Computed values

rev-vdW-DF2 predicts that Ti(N(CH3)2)2(CH3)Cl adsorbed on Al-terminated γ-TiAl(110) has a longest intra-adsorbate Ti-N bond length of 2.29 angstrom, a longest intra-adsorbate C-N bond length of 1.49 angstrom and a Ti–Cl bond distance in the adsorbate of 2.43 angstrom.
rev-vdW-DF2 gives Ti(N(CH3)2)4 adsorbed on Si/Ti-terminated C54-TiSi2(131) (axes a < b < c) (remark: some starts fell apart, so it may be short-lived) a longest intra-adsorbate Ti-N bond length of 2.18 angstrom, a longest intra-adsorbate C-N bond length of 1.49 angstrom and a C–H bond distance in the adsorbate of 1.14 angstrom.